{"formula": "HgAsP", "sg": "R3m", "xc": "r2SCAN+rVV10", "volume [Å³ per atom]": 24.8}